Computed values

At the HSE06 on r2SCAN+rVV10 geometries level, GaN:Be,Si (12.5 and 12.5 cat%, respectively), layered hexagonal structure with the layers fixed flat (stress-free, one quasi-random Ga36Be6Si6N48 cell) (remark: not checked against measurements) shows a valence band offset relative to the wurtzite phase (anion-aligned) of 0.45 eV and a shift of the conduction band minimum from its wurtzite-phase value, referenced to the anions of -0.09 eV.

At the HISS + one-dimensional multiphonon theory with HSE06 coupling level, Au on Zn's site in wurtzite ZnO in P63mc (net spin 1 μB at charge 0 and 0 μB at charge -1) (remark: from an extrapolated curve; other routes probably dominate; depends on where the coupling is taken; such values missed their lab check badly, and real capture can be far faster) shows a σ$_{p}$ (direct multiphonon, 300 K, q = -1) of 6.4e-18 cm².

According to r²SCAN, Rh_Si at the 60° perfect dislocation in Si in No. 227 (Burgers vector 1/2⟨110⟩, line along ⟨110⟩, glide plane (111), core structure: glide set, with a 5/7 ring and its core atoms paired along the line, one defect per 15.4 Å of line) (remark: not checked against measurements) has an ε(+1/0) − E$_{VBM}$ in the bulk of 0.43 eV and an ε(0/-1) − E$_{VBM}$ in the bulk of 0.72 eV.

According to transition-state theory on RPBE with r2SCAN+rVV10's prefactor, an individual copper atom adsorbed on the (111) surface of silver under an equibiaxial compressive strain of 3% (remark: not checked against measurements; only a scale, as the barrier is under 3 kT) has a jump rate per path along the easiest diffusion direction at 25 °C of 2.3e+11 s⁻¹, a jump rate per path along the easiest diffusion direction at 100 °C of 3.5e+11 s⁻¹, a jump rate per path along the easiest diffusion direction at 250 °C of 5.8e+11 s⁻¹ and a jump rate per path along the easiest diffusion direction at 400 °C of 7.6e+11 s⁻¹.

According to HISS, a Be$_\text{Si}$-Mg$_\text{Si}$ pair in 4H-SiC (on the quasi-cubic site of Si and the quasi-cubic site of Si, net spin 0 μB at charge -2 and 1 μB at charge -3, in a metastable form at charge -3) (remark: the spin is unsure; a lower electronic state was found; the pair isn't bound at some charges; such values missed their lab check) has a full width at half maximum of the emission band at 0 K for electron capture at charge -2 of 0.63 eV and a 0 K emission peak width (FWHM) for capture of a VBM hole by the -3 charge state of 0.35 eV.

At the HSE06 on r2SCAN geometries level, an O atom (bonded to 3 Ga; 3.12 Å from the defect) at an O vacancy with one H 2.8 Å away (charge -1; as H on metal; the missing O was bonded to 2 Ga and 1 Zn; the metals nearest to the vacant site are Ga at 1.5 Å, Ga at 1.5 Å, Zn at 2.6 Å, Ga at 3.5 Å and Zn at 3.5 Å) in amorphous gallium-zinc oxide (2:1 Ga:Zn) (remark: such values missed their lab check; a learned potential made the glass; metals trap two of the electrons) shows an electric quadrupole coupling constant C_Q of the O-17 nucleus of 6.31 MHz.

According to HSE06-D3(BJ)//r2SCAN+rVV10 with a ωB97M-V cluster correction, the reaction SiH3CH3(g) → SiH3* + CH3* (dissociative adsorption; SiH3 goes to the Sn atom and CH3 to the Ge atom) at neighbouring atoms of two dimers in one row (bare Ge and bare Sn) on otherwise H-covered Ge(001)-2×1 (2.56 nm² cell) (remark: r2SCAN+rVV10 missed its lab check on barriers) has an activation energy from the adsorbed state of 1.39 eV, a transition-state energy relative to the separated reactants of 0.79 eV, an E$_{a}$,rev of 2.42 eV and an overall reaction barrier, maximum energy rise from any state to a subsequent state of 1.39 eV.

At the r²SCAN level, chlorine segregated at the Ru(0001)∥Ta-terminated WC-type TaN(0001) coincidence interface (most stable interstitial site, one solute atom per 1.01 nm², matched at 16:13 surface cells, rotated by 13.9°, TaN strained by 2.2% and 2.2%) (remark: not checked against measurements; an idealized interface, with no sites tried inside the TaN) shows an impurity segregation energy with respect to the substitutional position in bulk Ru (negative = attractive) of -0.88 eV.

According to HSE06, Mg on Ga's site with added H near the interface of pseudomorphic Al0.25Ga0.75N on GaN(0001) (4.0 Å into the Al0.25Ga0.75N from interface 1, the Ga face, (0001), of GaN against Al0.25Ga0.75N) (remark: one site in one model; shallow levels aren't counted) has a charge state stable throughout the band gap of GaN of 0.00 e.

At the HSE06 + transition-state theory with r2SCAN prefactors level, the molecular N$_{2}$ interstitial defect in low-density a-InGaZnO$_{4}$ (5.53 g/cc) (mean over sites beside voids) (remark: a learned potential made the glass; not checked against measurements; a lower hop is often missed; one hop doesn't show how mobile it is) shows a common logarithm of the N$_{2}$ jump rate over the lowest barrier, per second, 100 °C, charge state 0 of -13.9, a common logarithm of the N$_{2}$ jump rate over the lowest barrier, per second, 250 °C, charge state 0 of -6.7 and a common logarithm of the N$_{2}$ jump rate over the lowest barrier, per second, 400 °C, charge state 0 of -2.8.

According to r²SCAN, an Al$_\text{Y}$-N$_\text{O}$ pair in bixbyite Y$_{2}$O$_{3}$ (charge +4, C1 symmetry, local vibrational mode: the 6th highest of 6) (remark: its lab check passed, but had no case like this) has a harmonic frequency of 691 1/cm and a harmonic wavenumber after ¹⁴N → ¹⁵N isotopic substitution at the defect N atom of 688 1/cm.

At the optB88-vdW on rev-vdW-DF2 geometries level, an ordered monolayer of the carboxylic acid C13H26O2 (R-COOH → RCOO* + ½ H2, R = dodecyl) on bare WC(0001), ending in W (5.47 molecules per nm², 2 per cell) (remark: this kind of calculation missed its lab check; such changes were mostly too negative; noisy by about 0.05 eV; a carboxylate has bent over, and binds through its carbon too) shows a ΔWF upon coating of -1.17 eV.

At the LAK + Landauer transport level, the Σ7(321)[-111] symmetric tilt GB of CsCl-type NiAl with Ru replacing Ni (1.09 solute atoms per nm²) (remark: the same calculation in r2SCAN missed its lab check on pure metals' clean boundaries; may not be converged) shows a solute contribution to the specific grain boundary resistance of 0.104 fΩ m², a Sharvin-corrected specific resistance of 0.895 fΩ m², a mean electron reflectance of 48.3 % and a ballistic Landauer conductance per unit area of 0.5394 ×10¹⁵ S/m².

At the RPBE level, Mo diffusion along the fcc Rh Σ3[1-10](112) STGB (remark: the same calculation in r2SCAN missed its lab check) shows a migration barrier of the Mo_Rh–V_Rh complex in the [1-10] direction of 1.18 eV, a migration barrier of the Mo_Rh–V_Rh complex in the [11-1] direction of 1.29 eV, an E$_{m}$^[1-10] (Mo interstitial/interstitialcy) of 0.74 eV and an E$_{m}$^[11-1] (Mo interstitial/interstitialcy) of 0.78 eV.

According to PBE0-D3(BJ)/SMD//B3LYP-D4 with no outer waters, the aqueous conversion of [Ta(C6H4O2)2(OH)2]⁻ (distorted octahedral, singlet, ligand bound by 4 phenolic O) to [Ta(C6H4O2)2(OH)2(H2O)]⁻ (pentagonal bipyramidal, singlet, ligand bound by 4 phenolic O) (balanced by liquid water; ligand, in any protonation state: catecholate) (remark: not checked against measurements) has a standard ΔG at 25 °C of 34.1 kJ mol⁻¹.

At the PBEsol level, the band of the bend of OH bonded to Si (the lower in wavenumber of 2 such; 2 modes per cell) at the reacting site after the step O-H* + SiMe3(NEt2) → O-SiMe2(NEt2)* + CH4 on amorphous SiO$_{2}$ surface model (OH coverage = 4.1 nm⁻²) (1.5 nm² cell) (remark: such values missed their lab check in r2SCAN+rVV10; one small patch, and a learned potential made the glass; the product may have lower forms) shows an intensity-weighted mean harmonic frequency of 1113 1/cm.

At the r2SCAN+rVV10 level, Zn+Sn co-substituted GaN in the zinc blende structure (cation site fractions: Zn 8.33%, Sn 8.33%) (stress-free, one quasi-random Ga40Zn4Sn4N48 cell) (remark: not checked against measurements) shows a unit-cell dimension a of 4.533 angstrom.

At the r²SCAN level, a Zn atom (bonded to 3 O and 1 H; to 4 O without the defect; 1.90 Å from the defect) at an O vacancy holding one H (charge +1; as H on metal; the missing O was bonded to 1 Ga and 3 Zn; nearest metals Zn at 1.7 Å, Zn at 2.1 Å, Zn at 2.2 Å, Ga at 3.0 Å and Zn at 3.4 Å) in amorphous gallium-zinc oxide (1:5 Ga:Zn) (remark: not checked against measurements; a learned potential made the glass; without the cell's charged background, about 0.2 eV higher per unit of positive charge; with the core hole its sign may differ) shows an initial-state zinc 1s core-electron binding energy minus its mean value in the film without defects of 0.46 eV and a Zn 1s binding energy shift in the initial-state approximation, relative to the same atom without the defect of 0.69 eV.

At the RPBE level, Pd at the Σ13 (431) symmetric tilt grain boundary about [-111] in fcc Cu (one solute atom per 0.98 nm²) (remark: only its sign in r2SCAN was checked against measurements) shows a Rice-Wang embrittlement energy per solute atom, signed negative for embrittlers and positive for cohesion enhancers, solute at its lowest-energy site on either fracture surface of 0.14 eV.

According to TASK, N vacancy close to the GaN(1-100)/SiO$_{2}$ interface (1.8 Å into the GaN from interface 2, at a site bonded to 4 Ga) (remark: one site in one model; a metastable level in HSE06; the defect moves or rebonds away from this site; its rebonding leaves an atom further out short of a bond; not converged with the cell's size; a charge may be bound only by the small cell; the same calculation in HSE06 missed its lab check) has a defect transition level (+3/+2) above E$_{V}$ of GaN of 1.44 eV.

According to G0W0@ωB97X-D3(BJ)//ωB97X-D3(BJ), gaseous PdF(hfac) (name: fluoro(hexafluoroacetylacetonato)palladium) (remark: not checked against measurements) has a vertical ionization energy from occupied level 1 (counted from the HOMO, degenerate levels as one) of 10.3 eV, a vertical ionization energy from occupied level 2 (counted from the HOMO, degenerate levels as one) of 10.9 eV, a vertical ionization energy from occupied level 3 (counted from the HOMO, degenerate levels as one) of 11.3 eV, a vertical ionization energy from occupied level 4 (counted from the HOMO, degenerate levels as one) of 11.4 eV, a vertical ionization energy from occupied level 5 (counted from the HOMO, degenerate levels as one) of 11.9 eV and a vertical ionization energy from occupied level 6 (counted from the HOMO, degenerate levels as one) of 12.4 eV.

According to ωB97M-V//ωB97X-D3(BJ), the gas-phase oxidative addition CuCp + H2O → CuHCp(OH) (remark: this method missed its lab check on activation energies) has an enthalpy of activation at 298 K (singlet pathway, from separated reactants) of 96.6 kJ mol⁻¹.

At the r2SCAN + Landauer transport level, the F-decorated Σ7(321)/[-111] STGB in fcc-Ir (substituting for Ir, 3.62 solute atoms per nm²) (remark: this method missed its lab check on pure metals' clean boundaries; the solute changed the boundary's structure; may not be converged) shows a solute contribution to the specific grain boundary resistance of 0.119 fΩ m², a Sharvin-corrected specific resistance of 0.874 fΩ m², a mean electron reflectance of 63.7 % and a ballistic Landauer conductance per unit area of 0.7283 ×10¹⁵ S/m².

At the r2SCAN+rVV10 level, HfS$_{2}$(10-10) in No. 164 (1T polytype, 15.7 Å slab, relaxed in the 1×1 cell, cut between atomic planes 1.05 Å apart, with S outermost on both sides) (remark: may depend on the slab's thickness; on a k-mesh that may miss the band edges) shows a calculated energy gap of the slab with surface states taken into account of 1.43 eV.